r2SCAN predicts that Na2ZrSeS2 in C2/m has a distance to the next valence band of 0.00 eV. r²SCAN+rVV10 gives C16H14CdN6 in P2_1/c, #14 a distance to the next valence band of 0.00 eV. r²SCAN+rVV10 predicts that Cs2HfIBr5 in I4mm, #107 has a distance to the next valence band of 0.00 eV. r²SCAN+rVV10 gives Tl2SnSeS in P21/m a distance to the next valence band of 0.66 eV. r²SCAN+rVV10 predicts that the potassium copper silver antimonide K4CuAgSb2 in C2/m, #12 has a distance to the next valence band of 0.31 eV. r2SCAN gives the tantalum oxide Ta2O5 in Cm, #8 a distance to the next valence band of 0.02 eV. r²SCAN+rVV10 gives KBa2AsO in P4/mmm a distance to the next valence band of 0.00 eV. r²SCAN+rVV10 predicts that C12H19NOZn in P-1, #2 has a distance to the next valence band of 0.45 eV. r²SCAN+rVV10 gives C15H16N4O in P-1, #2 a distance to the next valence band of 0.02 eV. r2SCAN predicts that HgZn(AsO4)(OH) in Pnma, #62 has a distance to the next valence band of 0.00 eV. r²SCAN+rVV10 gives the potassium palladium selenide K2PdSe2 in Immm, #71 a distance to the next valence band of 0.09 eV. r2SCAN predicts that SnTeO4 in Pnc2, #30 has a distance to the next valence band of 0.74 eV. r²SCAN+rVV10 predicts that the indium sulfide InS in P6_3/mmc, #194 has a distance to the next valence band of 0.95 eV. r²SCAN+rVV10 predicts that C13H11ClO3 in P2_1, #4 has a distance to the next valence band of 0.00 eV. r2SCAN gives Ga8BiAs7 in F-43m a distance to the next valence band of 0.00 eV. r2SCAN gives the sodium palladium gallium oxide NaPdGaO4 in Imma, #74 a distance to the next valence band of 0.09 eV.